With DFT (r2SCAN), we obtain for orthorhombic Y$_3$Co (Pnma) (species: H2 O2) an exothermicity of the H$_2$ uptake reaction of 2.40 eV per molecule, a relative mass taken up as H$_2$ in the first step of 1.24 %, an exothermicity of the O$_2$ uptake reaction of 12.90 eV per molecule and a relative mass taken up as O$_2$ in the first step of 14.7 %.
With the study of adsorption in HSE06 (starting from r2SCAN+rVV10's structures), we obtain for a (0 0 1)-oriented surface of orthorhombic Rb$_3$VOSe$_3$ (Pnma) (slab: large) a H adsorption energy (HSE06) of -0.10 eV.
With the study of a defect (r2SCAN+rVV10, against HSE06's band edges), we obtain for the point defect v$_{Cl}$ in monoclinic GaSb$_2$SeS$_3$Cl (P2$_1$/m) an energy of formation of the defect with the Fermi energy at the gap centre, in the growth limit that favours it of 0.16 eV.
With DFT (r2SCAN), we obtain for triclinic Li$_4$Cu$_2$SbAsS$_8$ (P1) a net magnetization of 0.00 μ_B/atom.
With DFT (r2SCAN), we obtain for orthorhombic TiGeSi (Cmcm) a net magnetization of 0.00 μ_B/atom.
Calculations on trigonal TiInB (P$\bar{3}$m1) with DFT (r2SCAN) yield a net magnetization of 0.00 μ_B/atom.
Calculations on monoclinic LiBi$_3$O$_3$SIF (P2$_1$/m) with hybrid DFT (HSE06) yield a calculated band gap E$_g$ of 1.55 eV.
With DFT (r2SCAN), we obtain for tetragonal ordered In$_{0.5}$Ga$_{0.5}$N (P$\bar{4}$) a V/N of 13.3 Å³/atom.
Calculations on orthorhombic Y$_3$Sc$_3$Ni$_2$ (Pmc2$_1$) with DFT (r2SCAN) yield a shear modulus of 20 GPa and a Young's modulus E of 55 GPa.
With DFT (r2SCAN), we obtain for hexagonal LiSr$_2$BiSe (P6$_3$/mmc) a calculated band gap E$_g$ of 1.21 eV.
Calculations on triclinic Ba$_{19}$Se$_{21}$ (P$\bar{1}$) with r2SCAN+rVV10 yield a V/N of 36.1 Å³/atom.
With DFT (r2SCAN), we obtain for cubic RuP (P2$_1$3) a V/N of 14.5 Å³/atom.
With DFT (r2SCAN), we obtain for tetragonal GeS$_2$ (P4$_2$/nmc) a net magnetization of 0.00 μ_B/atom.
With GW (G₀W₀@r2SCAN), we obtain for trigonal Sr$_3$Te$_2$S (P$\bar{3}$m1) (start: r²SCAN) a calculated band gap E$_g$ of 3.25 eV.
Calculations on orthorhombic CuPt$_2$O$_3$ (Ama2) with DFT (r2SCAN) yield a V/N of 12.2 Å³/atom.
Calculations on tetragonal Al$_3$Si$_{11}$C$_{10}$N$_4$ (P$\bar{4}$m2) with DFT (PBEsol) yield a K$_0$ of 220 GPa.